Formula  System  Theory  Remark  ETS(covered) − ETS(clean), both relative to the gas phase [eV]
dissociation of adsorbed CH3CH(CH3)OH into CH3CH(CH3)O* and H* on Ru(0001) bearing 1.3 hexafluoroacetylacetonate per nm²  1.59 nm² cell, hfac: hexafluoroacetylacetonate  optB88-vdW//rev-vdW-DF2  the same calculation in rev-vdW-DF2 missed its lab check on clean surfaces' barriers; the barrier may be too high, as the path starts above the reactants' lowest state; the clean surface's cell may differ in width  -0.20
CHC(a) → CH(a) + C(a) on Ir(111) precovered with 5.8 × 10¹⁴ N atoms/cm²  lateral cell area: 1.03 nm²  r²SCAN+rVV10//rev-vdW-DF2  the same calculation in rev-vdW-DF2 missed its lab check on clean surfaces' barriers; the clean surface's value is doubtful  1.78
the reaction Rh(acac)3* → Rh(acac)2* + acac* on Rh(111) precovered with 0.6 acac per nm²  1.57 nm² cell, acac: acetylacetonate  r²SCAN+rVV10//rev-vdW-DF2  the same calculation in rev-vdW-DF2 missed its lab check on clean surfaces' barriers; an earlier saddle may be higher; the slab's lower magnetic state isn't used; the clean surface's value is doubtful  0.69
reaction Mo(C6H6)2* + O* → Mo(cyclo[CCHCHCHCHCH])(C6H6)* + OH* on Mo(321) precovered with 10.8 O per nm²  lateral cell area: 1.67 nm²  r²SCAN+rVV10//rev-vdW-DF2  the same calculation in rev-vdW-DF2 missed its lab check on clean surfaces' barriers; the barrier may be too high, as the path starts above the reactants' lowest state; it binds differently on the clean surface; the clean surface's cell may differ in width  5.63